First-principles data

Formula & System & Functional & Remark & Result \\
\hline
bare monoclinic HfO2(-111) & C atom (bonded to 2 C and N) of intact adsorbed aniline, coverage 0.76 per nm² & r²SCAN+rVV10 & - & length of the C–C bond 1.40 Å; bond length d(C-N) 1.44 Å; Δz above the uppermost heavy atom of the adsorbate-free surface 1.6 Å \\
InGaZnO$_{4}$ with an amorphous structure & reaction Ga-O + HF → Ga-F + H-O of one molecule with one Ga-O bond, at one 1.91 Å bond chosen for a low-energy saddle point, where the Ga under attack has 5 O neighbours and the leaving O has 2 Ga and 1 In, its other bonds lying at 104° and 105° to this one & r²SCAN+rVV10 & this method missed its lab check on reaction energies; a learned potential made the glass; other bonds change too; the search is unsure in glasses with a metal; the molecule falls apart with no barrier & reaction energy ΔE referenced to the isolated molecule and the bare glass, negative if favorable -1.22 eV \\
amorphous phase of In-Ga-Zn-O with 5:1:3 cation stoichiometry & In atom (bonded to 5 O; 2.36 Å from the defect) at an O vacancy (charge +2; the missing O was bonded to 2 In and 2 Zn; nearest metals In at 2.4 Å, Zn at 2.5 Å, Zn at 2.5 Å, In at 2.7 Å and Zn at 3.0 Å) & r²SCAN & such values missed their lab check, which had only other elements; a learned potential made the glass & ¹¹⁵In C_Q 240 MHz; η$_{Q}$ 0.76 \\
clean ruthenium (0001) surface & reaction [C2H5S]* + Ru(tmm)(CO)3 → [C2H5S]Ru(tmm)(CO)2* + CO (Ru(tmm)(CO)3 = tricarbonyl(trimethylenemethane)ruthenium) at a full inhibitor layer of ethanethiol (bound by EtSH → C2H5S* + ½ H2; 6.3 per nm²), less one molecule per cell,, A = 1.57 nm², P = 10 Pa & transition-state theory on r²SCAN+rVV10 & not checked against measurements; from a constrained structure, not a true saddle; other bonds change too; the top may be a constrained point on the way into the layer; with estimated vibrations & log10(A / s⁻¹) for the reaction from the adsorbed state at 250 °C 12.5; lg(k/s⁻¹) for the reaction starting from the adsorbed state, 250 °C -13.2 \\